Task: estimate the r2SCAN result for P on Ti's site in amorphous Ti38B25N37 (mean over sites) (remark: not checked against measurements; a learned potential made the glass; some hops don't start from their lowest state; sites were chosen for an easy hop of the host's atom).
Answer: migration barrier into a neighboring Ti vacancy 1.24 eV

Task: estimate the r2SCAN result for Pd_Ti substitutional defect in amorphous Ti38B25N37 (averaged over sites) (remark: not checked against measurements; a learned potential made the glass; sites were chosen for an easy hop of the host's atom).
Answer: migration barrier into a neighboring Ti vacancy 0.64 eV